First-principles data

crystal	space group	case	method	remark	result	measured
tetragonal PtMn<sub>7</sub>	P4/mmm, No. 123	-	SevenNet-0 (machine-learned potential)	not the ground state	formation energy 0.0 eV atom⁻¹	-
orthorhombic NbTa<sub>2</sub>Ti<sub>3</sub>Ge<sub>4</sub>	Amm2, No. 38	biaxially strained by +1% in the (001) plane	SOGGA	-	calculated VBM–CBM gap 0.0 eV	-
hexagonal GaMo<sub>4</sub>C<sub>2</sub>P	P-6m2, No. 187	-	PET-OMat-S (machine-learned potential)	-	bulk modulus B 188 GPa	-
rock-salt strontium oxide	Fm-3m, No. 225	-	TASK	-	calculated VBM–CBM gap 5.0 eV	band gap = 5.8 eV